Relaxed structures from a DFT study of these cases:
- a (001) superlattice of perovskite CaTiO3 and CaHfO3; 1 and 1 cation planes in turn, stress-free
- perovskite CaHfO3; stress-free

They can include metastable forms, forms that only their symmetry keeps from distorting, and reference structures, such as a clean host or a free molecule. Many lattices were held, and may come from another functional. Learned potentials proposed many of the starting structures, and made any amorphous part.

A crystal, started in the perovskite structure (Ca2HfTiO6), relaxed in r2SCAN+rVV10 with the lattice free:
{"group": "P2_1", "cell": {"a": 7.784, "b": 7.796, "c": 7.816, "beta": 91.55}, "sites": [["Ca", "2a", 0.2321, 0.4992, 0.7716], ["Ca", "2a", 0.2467, 0.4992, 0.2827], ["Ca", "2a", 0.282, 0.0012, 0.2218], ["Ca", "2a", 0.2909, 0.0012, 0.7349], ["Hf", "2a", 0.0008, 0.7486, 0.5009], ["Hf", "2a", 0.0009, 0.7493, 0.0008], ["O", "2a", 0.0313, 0.9987, 0.5804], ["O", "2a", 0.0474, 0.1847, 0.2503], ["O", "2a", 0.0486, 0.8137, 0.2522], ["O", "2a", 0.0721, 0.499, 0.0417], ["O", "2a", 0.2582, 0.202, 0.9503], ["O", "2a", 0.2589, 0.7965, 0.953], ["O", "2a", 0.2602, 0.2959, 0.5423], ["O", "2a", 0.2607, 0.697, 0.5454], ["O", "2a", 0.4473, 0.9944, 0.4788], ["O", "2a", 0.4548, 0.2818, 0.2456], ["O", "2a", 0.4555, 0.7154, 0.2532], ["O", "2a", 0.4678, 0.497, 0.9587], ["Ti", "2a", 0.4959, 0.758, 0.489], ["Ti", "2a", 0.496, 0.26, 0.0086]]}

A crystal, started in the perovskite structure (Ca2HfTiO6), relaxed in LDA with the lattice free:
{"group": "P2_1", "cell": {"a": 7.712, "b": 7.699, "c": 7.726, "beta": 91.78}, "sites": [["Ca", "2a", 0.2062, 0.0013, 0.7655], ["Ca", "2a", 0.2156, 0.0005, 0.2794], ["Ca", "2a", 0.2528, 0.4988, 0.2144], ["Ca", "2a", 0.2696, 0.4982, 0.7267], ["Hf", "2a", 0.4991, 0.7484, 0.9991], ["Hf", "2a", 0.4992, 0.7495, 0.4993], ["O", "2a", 0.0322, 0.4988, 0.5427], ["O", "2a", 0.0454, 0.2829, 0.2529], ["O", "2a", 0.0456, 0.715, 0.2482], ["O", "2a", 0.0541, 0.9959, 0.0211], ["O", "2a", 0.239, 0.6944, 0.954], ["O", "2a", 0.2396, 0.2983, 0.9564], ["O", "2a", 0.2413, 0.7993, 0.5484], ["O", "2a", 0.2415, 0.2014, 0.5514], ["O", "2a", 0.4227, 0.4993, 0.4574], ["O", "2a", 0.4501, 0.8173, 0.2477], ["O", "2a", 0.4504, 0.1814, 0.2495], ["O", "2a", 0.4675, 0.9986, 0.9146], ["Ti", "2a", 0.0028, 0.2568, 0.4928], ["Ti", "2a", 0.0035, 0.7565, 0.0088]]}

A crystal, started in the perovskite structure (8 Ca, 4 Hf, 24 O and 4 Ti atoms), relaxed in PBEsol with the lattice free:
40
Lattice="7.8117 -0.0058 -0.1112 -0.0058 7.7878 -0.0007 -0.1112 -0.0006 7.7751" pbc="T T T"
O 2.29 1.583 0.044
O 5.481 2.322 -0.021
O 5.442 5.489 -0.017
O 2.262 6.274 0.044
Ca 7.623 3.863 0.131
Ca 3.805 3.868 0.276
O 7.759 1.69 1.476
O 1.765 3.937 1.498
O 7.746 6.122 1.481
O 5.49 0.028 1.605
Ti 5.915 1.862 1.82
Ti 5.911 5.791 1.846
Ti 2.027 1.889 1.95
Ti 1.977 5.77 1.907
O 6.153 3.925 2.089
O 3.852 2.227 2.232
O 3.836 5.594 2.232
O 2.084 0.042 2.326
Ca 0.079 7.763 3.563
Ca 4.097 7.76 3.563
O 6.185 1.576 3.721
O 6.151 6.229 3.725
O 1.553 2.37 3.777
O 1.523 5.486 3.78
Ca 3.611 3.897 3.867
Ca 7.584 3.878 3.917
O 5.466 3.891 5.175
O 3.822 1.435 5.387
O 3.814 6.346 5.395
O 1.242 0.009 5.562
Hf 5.78 1.938 5.739
Hf 1.877 1.953 5.792
Hf 1.866 5.845 5.801
Hf 5.774 5.838 5.752
O 2.509 3.903 6.041
O -0.075 2.459 6.19
O -0.084 5.33 6.205
O 6.106 -0.002 6.314
Ca 3.964 7.775 7.566
Ca 0.178 0.002 7.748
